Computed values

1. Bi2O3 (#217): r2SCAN (remark: without LO-TO splitting) ω_max(Γ) 652 1/cm
2. GeWO5 (#82): r2SCAN (remark: without LO-TO splitting) ω_max(Γ) 1060 1/cm
3. Zn4Ta2O9 (#165): r2SCANh (remark: without LO-TO splitting) ω_max(Γ) 831 1/cm
4. CsNbO2F2 (#7): r2SCAN (remark: without LO-TO splitting) ω_max(Γ) 889 1/cm